DFT results

Within r²SCAN, orthorhombic Zr₃InN (Cmcm, no. 63) (remark: metallic, and in good metals electrons carry most of the heat) is found to have a Wiedemann–Franz electronic thermal conductivity at 300 K of 22 W/m-K, a bulk modulus divided by modulus of rigidity of 1.71, a longitudinal sound velocity of 5.76 km s⁻¹, a shear wave velocity of 3.30 km s⁻¹, a mean sound speed of 3.67 km s⁻¹, a T_Debye of 413 K and a minimum lattice thermal conductivity κ_min of 0.98 W/m-K.
hexagonal Zn₇Al (P-6m2, no. 187) was studied in r²SCAN (remark: metallic, and in good metals electrons carry most of the heat), where its carrier thermal conductivity LσT at 300 K calculated with PBEsol equals 54 W/m-K, its bulk modulus divided by modulus of rigidity equals 2.64, its longitudinal sound velocity equals 4.16 km s⁻¹, its shear wave velocity equals 2.09 km s⁻¹, its mean sound speed equals 2.34 km s⁻¹, its T_Debye equals 284 K and its minimum lattice thermal conductivity κ_min equals 0.77 W/m-K.
Within r²SCAN, monoclinic Sc₅O₅N (C2/m, no. 12) (remark: metallic, and in good metals electrons carry most of the heat) is found to have a Wiedemann–Franz electronic thermal conductivity at 300 K of 38 W/m-K, a bulk modulus divided by modulus of rigidity of 1.54, a longitudinal sound velocity of 9.00 km s⁻¹, a shear wave velocity of 5.31 km s⁻¹, a mean sound speed of 5.88 km s⁻¹, a T_Debye of 773 K and a minimum lattice thermal conductivity κ_min of 2.1 W/m-K.
Within r²SCAN, τ-MnAl (P4/mmm, no. 123) (remark: metallic, and in good metals electrons carry most of the heat) is found to have a carrier thermal conductivity LσT at 300 K calculated with PBEsol of 52 W/m-K, a bulk modulus divided by modulus of rigidity of 1.17, a longitudinal sound velocity of 6.50 km s⁻¹, a shear wave velocity of 4.11 km s⁻¹, a mean sound speed of 4.52 km s⁻¹, a T_Debye of 560 K and a minimum lattice thermal conductivity κ_min of 1.4 W/m-K.